Experimentally, CsI (Pm-3m) has a band gap of 6.2 eV. With evGW0, we obtain for CsCl-type CsI (using the r2SCAN-rVV10 relaxed structure) a calculated band gap of 6.59 eV.